Task: estimate the transition-state theory on HSE06-D3(BJ)//r²SCAN+rVV10 result for the reaction C-H* + RuO4 → C-(RuO4·H)* at a full inhibitor layer of (dimethylamino)trimethylsilane (bound by SiMe3(NMe2) + H* → SiC3H9* + C2H7N; 0.7 per nm²) on SiOCH model surface of methylated a-SiO2 (2.8 Si-CH3/nm², 1.4 OH/nm²) (1.45 nm² cell, gas at 10 Pa) (remark: not checked against measurements; one patch of a glass that a learned potential made; the product can fall back, so it assumes a further step that takes 1 s; the slab may have a lower form; with estimated vibrations).
Answer: log₁₀ of the net reaction rate per surface site (s⁻¹) at 150 °C, side reactions ignored -7.3, log₁₀ of the net reaction rate per surface site (s⁻¹) at 250 °C, side reactions ignored -5.9 and log₁₀ of the net reaction rate per surface site (s⁻¹) at 350 °C, side reactions ignored -4.8

Q: What does transition-state theory on rev-vdW-DF2//r²SCAN+rVV10 give for the reaction [C2H2N3]* + HfCp(NMe2)3 → NMe2* + [C2H2N3]Hf(C5H5)(NMe2)2 (HfCp(NMe2)3 = (cyclopentadienyl)tris(dimethylamido)hafnium) at a full inhibitor layer of 1,2,4-triazole (bound by triazole + NH2* → C2H2N3* + NH3; 3.4 per nm²) on a-Si3N4 surface bearing 4.3 NH2 groups and 4.3 NH groups per nm² (1.16 nm² cell, gas at 10 Pa) (remark: not checked against measurements; from a constrained structure, not a true saddle; its edge-sharing tetrahedra may be unusually reactive; one patch of a glass that a learned potential made; the separated products may be too high; the slab has a lower form; with estimated vibrations)?
A: The log₁₀ of the net reaction rate per surface site (s⁻¹) at 150 °C, side reactions ignored is -10.7, the log₁₀ of the net reaction rate per surface site (s⁻¹) at 250 °C, side reactions ignored is -9.4 and the log₁₀ of the net reaction rate per surface site (s⁻¹) at 350 °C, side reactions ignored is -8.5.

Q: What does transition-state theory on r²SCAN+rVV10 give for the reaction [C6H5S]* + RuO4 → [C6H5S]ORuO3* at a full inhibitor layer of benzenethiol (bound by PhSH → C6H5S* + ½ H2; 5.4 per nm²), less one molecule per cell, on clean (111) surface of copper (1.48 nm² cell, gas at 10 Pa) (remark: not checked against measurements; from a constrained structure, not a true saddle; the adsorbed precursor is ionized, so this holds only at about one per cell; the rate leaves out the wait in a deeper state, so may be far too fast; the top may be a constrained point on the way into the layer; with estimated vibrations)?
A: The log₁₀ of the net reaction rate per surface site (s⁻¹) at 150 °C, side reactions ignored is 2.2, the log₁₀ of the net reaction rate per surface site (s⁻¹) at 250 °C, side reactions ignored is 1.9 and the log₁₀ of the net reaction rate per surface site (s⁻¹) at 350 °C, side reactions ignored is 1.7.

Q: What does transition-state theory on ωB97M-V//r²SCAN+rVV10 give for the reaction O-H* + Ru(EtCp)2 → O-Ru(EtCp)* + EtCpH (Ru(EtCp)2 = bis(ethylcyclopentadienyl)ruthenium) at a full inhibitor layer of butanethiol (bound by BuSH + OH* → C4H9S* + H2O; 3.3 per nm²) on amorphous HfO2 with 6.7 OH per nm² (1.19 nm² cell, gas at 10 Pa) (remark: not checked against measurements; from a constrained structure, not a true saddle; one patch of a glass that a learned potential made; the separated products may be too high; with estimated vibrations)?
A: The log₁₀ of the net reaction rate per surface site (s⁻¹) at 150 °C, side reactions ignored is -12.0, the log₁₀ of the net reaction rate per surface site (s⁻¹) at 250 °C, side reactions ignored is -10.0 and the log₁₀ of the net reaction rate per surface site (s⁻¹) at 350 °C, side reactions ignored is -8.7.